{"compound": "cubic GaAs", "system": "germanium at the arsenic position, charge -1, atom: As with 4 Ga at 2.44 to 2.47 Å, 4.0 Å from the defect", "method": "HSE06 ΔSCF on r2SCAN geometries", "remark": "such values missed their lab check; one k-point can split like atoms by about 0.3 eV", "As 3d binding energy shift with respect to the pristine bulk [eV]": -0.29}
{"compound": "Al2O3 on In0.5Ga0.5As(001) with As termination", "system": "As atom (bonded to 1 Al at 2.47 Å, 1 As at 2.55 Å, 1 Ga at 2.55 Å and 1 In at 2.75 Å; 2.5 Å from the defect's centre; 1.1 Å into the In0.5Ga0.5As from the interface) at an As dangling bond (backed by one Al, one Ga and one In) (charge +1; 0.9 Å into the In0.5Ga0.5As from the interface) in a stack", "method": "PBEsol ΔSCF on HSE06 geometries", "remark": "atoms' shifts narrowly missed their lab check; one small model of the interface; the alloy is an ordered stand-in; atoms move off their sites; the defect has rebonded away from its first site", "defect-induced shift in the As 3d binding energy of the same atom [eV]": 1.10, "initial-state contribution to the As 3d core-level shift relative to the same atom without the defect [eV]": 1.27, "ΔE_B^final(As 3d), screening term only, vs. the same atom without the defect [eV]": -0.17}